Q: What does PBEsol give for BaTaO3 (space group Pm-3m)?
A: The calculated density is 9.018 g/cm^3, the mean NN distance is 2.204 angstrom, the a is 4.070 angstrom and the avg. distance from Ta to its 6 NNs is 2.035 angstrom.

Task: estimate the PBE result for monoclinic SiGeTeS₃ (space group #3) (periodic 2/2 multilayer).
Answer: cell volume per atom 28 Å³ per atom

Q: What does PBEsol give for orthorhombic ZrPdSi₂ (space group #31)?
A: The calculated band gap is 0.0 eV.

Task: estimate the LDA result for monoclinic Mo₂W₂S₄Se₃Te (space group #6) (periodic 1/1 multilayer) (remark: doubtful).
Answer: electron band mass 0.69 m_e